Simulation summary

Formula  Symmetry  Method  Average volume per atom [Å³ per atom]
intermetallic LiAu2Al  Fm-3m  PBEsol  15.1
HfZr2TiS8  C222  WC  21.9